| Formula | Space group | Method | Result |
|---|---|---|---|
| monoclinic BaMgMo2O8 | C2/c, #15 | HSE06 hybrid DFT | calculated smallest direct gap 5.92 eV; density 3.93 g/cm³; energy relative to the most stable decomposition products 2 meV per atom |
| ilmenite-type CoMnO3 | - | r2SCAN+U | density 5.55 g/cm³; energy relative to the most stable decomposition products -7 meV per atom |
| monoclinic O6PaScSr2 | P21/c, #14 | r2SCAN meta-GGA | total magnetic moment per atom 0.0 μ_B/atom |
| GdScTa2B6 | Pmn21 | the learned potential PET-OMATPES, at its own relaxed structure and not DFT's | volume of the structure optimised with an ML potential alone 11.43 Å3/atom; ML-potential formation energy at its own relaxed geometry -0.721 eV/atom; MLIP E_hull (MLIP-relaxed structure) 61 meV per atom |